formula & symmetry & system & theory & result \\
\hline
CsIO$_3$ & Pmn2$_1$ & temperature: 300 K & r²SCAN & frequency below which heat is carried in 100 nm grains (50%) 40 cm-1; frequency below which heat is carried in 100 nm grains (90%) 93 cm-1 \\
HfTi3N4 & Pm-3m & - & r²SCAN & mean linear thermal expansion at 300 K 8.2 ppm/K; mean linear thermal expansion from 300 to 1000 K 9.6 ppm/K; fully quasi harmonic thermal expansion at 300 K 8.7 ppm/K; electrons part of thermal expansion 0.1 ppm/K; mean Gruneisen parameter at 300 K 2.15; thermal pressure at 300 K 6.9 MPa/K \\